| Formula | Case | Method | Remark | Vertical ionization potential [eV] | AIE [eV] | Electron affinity at the fixed neutral geometry [eV] | EA (adiabatic) [eV] |
|---|---|---|---|---|---|---|---|
| gaseous TeCl(NHMe) | name: chloro(methylamido)tellurium | ωB97M-V//ωB97X-D3(BJ) | not checked against measurements | 8.47 | 8.13 | 0.14 | 1.46 |